DFT results

mBEEF predicts that B2 MnPd (space group Pm-3m) (remark: not the ground state) has a DOS within ~0.2 eV of EF of 0.520 states/eV per atom, a degree of spin polarisation around EF of -40.62 % and a maximum atom-resolved spin moment of 4.227 Bohr magnetons. When MnPd (CuAuI type, P4/mmm) is measured, the ordered moment is 4.4 μB (for Mn, 298 K, neutron diffraction). r2SCAN+SOC gives L12 FeCu3 (space group Pm-3m) (remark: not the ground state) a DOS within ~0.2 eV of EF of 1.118 states/eV per atom, a maximum atom-resolved spin moment of 3.002 Bohr magnetons and a maximum absolute site-resolved orbital moment m_orb of 0.070 Bohr magnetons. HSE06 hybrid DFT predicts that Au2Ag3 (space group Immm) has a DOS within ~0.2 eV of EF of 0.209 states/eV per atom. DFT (PBEsol) predicts that Cs2KCdF6 (space group C2/m) has a DOS within ~0.2 eV of EF of 0.923 states/eV per atom. r2SCAN+SOC predicts that orthorhombic Ba2Cd2Au4LiZn (space group C222, no. 21) (remark: doubtful) has a DOS within ~0.2 eV of EF of 0.421 states/eV per atom. DFT (PBEsol) predicts that fluorite-type PtSn2 (biaxial ε∥ = +2.4%, (110) plane) has a DOS within ~0.2 eV of EF of 0.375 states/eV per atom, a ⟨vF⟩ of 8.322 10⁵ m/s, a total energy per atom referenced to zero strain of 11.30 meV/atom and a half-trace of the in-plane stress tensor (compression negative) of 3.177 GPa. DFT (PBEsol) predicts that rhombohedral HfCuAg3Zn (space group R3m, no. 160) has a DOS within ~0.2 eV of EF of 0.266 states/eV per atom. DFT-LDA gives ScZr3N (space group Pm-3m) a DOS within ~0.2 eV of EF of 0.901 states/eV per atom.